compound & space group & case & functional & remark & result \\
\hline
WTi3O8 & C2/m & - & TPSS & doubtful: the result may owe much to the strain of another method's geometry & spin polarisation near the Fermi level 26.78 %; largest spin moment on one atom 0.583 μB \\
ordered Ni3Ga0.5Al0.5 & P4/mmm & (001)-plane biaxial strain: -1.5% & GGA-PBEsol & - & net moment 0.16 μB/atom \\
Si2CGe & Pmn21 & - & DFT-LDA & - & density of states within about 0.2 eV of the Fermi level 0.131 states/eV per atom \\
Pb2SbTaO6 & Pmm2 & - & GGA-PBE & doubtful: it includes the strain energy of another functional's geometry & energy of formation -1.66 eV/atom \\